We ran r2SCAN on the Ni_Ti substitutional defect at the (113) twin boundary in C54-type TiSi2 (substituting for Ti 3.5 Å from the boundary plane, one solute atom per 0.72 nm², with a the shortest axis and c the longest) (remark: not checked against measurements) and found that its impurity segregation energy with respect to a substitutional lattice site in bulk TiSi2 (negative if bound) is -0.44 eV.